Calculated properties

Al3NPAs (space group P3m1, trigonal), -1% uniaxial strain along [1-100]
functional: CAM-B3LYP
cell volume per atom: 17 Å³/atom

HgZn4SSe4 (space group R3m)
functional: CAM-B3LYP
calculated lowest direct bandgap: 3.635 eV
modulus of rigidity (Hill average): 29.33 GPa
Hill Young's modulus EH: 76.26 GPa
C11: 105.7 GPa
C12: 41.74 GPa
C13: 38.13 GPa

BaGeP2 (space group I-42d, tetragonal)
functional: DFT-PBEsol
remark: without LO-TO splitting
highest Γ-point phonon frequency: 370 cm-1

AuN2Te (space group P-1)
functional: r2SCAN+rVV10
cell volume per atom: 25 Å³/atom